Calculated properties

With r2SCAN+rVV10, we obtain for the X1 oxyorthosilicate-type La2SiO5(−101)/Os(0001) interface (remark: this method failed a lab check: a work of adhesion's change between two substrates) a work of separation of 1.31 J/m², a work of adhesion (at most twice the metal's surface energy) of 1.31 J/m² and a contact angle of 130 degrees.
Calculations on SnO2(100) covered by BiOBr(001) with r2SCAN+rVV10 yield a work of separation of 0.217 J/m², a shortest distance across of 3.08 Å and an interface dipole of -0.0796 eV.
Calculations on Sb(0001) covered by Mg(0001) with r2SCAN+rVV10 yield a work of separation of 0.632 J/m², a shortest distance across of 2.85 Å and a contact potential of -0.398 eV.
With r2SCAN+rVV10, we obtain for R-3m RbHoS2(10-14) on F-43m ZnSe(110) a work of separation of 0.581 J/m², a shortest distance across of 2.35 Å and an interface dipole of -1.51 eV.
With r2SCAN+rVV10, we obtain for bcc W(110) covered by Ag3Sn(100) a work of separation of 3.23 J/m², a shortest distance across of 2.77 Å and a contact potential of -0.418 eV.
With r2SCAN+rVV10, we obtain for Fm-3m Cu(110) on P21/c SrBiO3(10-1) (remark: this method failed a lab check: work of separation) a work of separation of 2.04 J/m².
With r2SCAN+rVV10, we obtain for Mo(110) on CaTiO3(001) (orthorhombic perovskite structure) (remark: this method failed a lab check: a work of adhesion's change between two substrates) a work of separation of 1.96 J/m², a work of adhesion (at most twice the metal's surface energy) of 1.96 J/m² and a contact angle of 115 degrees.
With r2SCAN+rVV10, we obtain for Ti2GaN(0001) covered by Ti(0001) a work of separation of 4.77 J/m², a shortest distance across of 2.80 Å and a contact potential of 0.366 eV.
Calculations on C2/c Ba2ZnO3(001) on Fd-3m Ge(100) with r2SCAN+rVV10 yield a work of separation of 1.26 J/m², a shortest distance across of 1.87 Å and an interface dipole of -2.29 eV.
With r2SCAN+rVV10, we obtain for Fm-3m Na2S(111) on P42/mnm SnO2(100), fit 2 a work of separation of 0.417 J/m², a shortest distance across of 2.33 Å and an interface dipole of -1.85 eV.
With r2SCAN+rVV10, we obtain for InTe(100) covered by ZrN(100) a work of separation of 1.33 J/m², a shortest distance across of 2.98 Å and a contact potential of -2.29 eV.
With r2SCAN+rVV10, we obtain for P-3m1 CaZn2As2(0001) on P-3m1 ZrSe2(0001) a work of separation of 0.365 J/m², a shortest distance across of 2.78 Å and an interface dipole of -0.498 eV.
Calculations on LaCd(100) covered by MoN(10-10) with r2SCAN+rVV10 yield a work of separation of 3.37 J/m², a shortest distance across of 2.48 Å and a contact potential of 2.00 eV.
With r2SCAN+rVV10, we obtain for Rh(111) covered by Mo3Si(111) a work of separation of 5.17 J/m², a shortest distance across of 2.47 Å and a contact potential of -1.19 eV.
Calculations on Pm-3m ScPt(110) on I-42d CuAlS2(101) with r2SCAN+rVV10 (remark: this method failed a lab check: work of separation) yield a work of separation of 1.44 J/m².
Calculations on TaSi2(0001) covered by hexagonal La(0001), coincidence cell 4 with r2SCAN+rVV10 yield a work of separation of 3.09 J/m², a shortest distance across of 2.72 Å and a contact potential of -0.860 eV.